Calculated properties

When Si on Al's site next to a vacancy of N in wurtzite AlN (P63mc) (charge +1, spin 1/2, about Cs symmetry, nucleus: Al with 3 N at 1.88 to 1.90 Å, 3.19 Å from the atom with the most spin, mean of 2 alike) is calculated with r2SCAN on HSE06 geometries (remark: the isotropic part lacks core polarization), the a_iso(²⁷Al) is 91.6 MHz and the b(²⁷Al) = (A∥ − A_iso)/2 is 8.22 MHz. When substitutional tantalum on the aluminum site in α-alumina (charge -3, spin 1/2, about C1 symmetry, nucleus: Al with 6 O at 1.72 to 2.02 Å, 3.5 Å from the atom with the most spin) is calculated with PBEsol on HSE06 geometries (remark: this charge is never the stable one; the isotropic part lacks core polarization), the a_iso(²⁷Al) is 15.5 MHz and the b(²⁷Al) = (A∥ − A_iso)/2 is 0.99 MHz.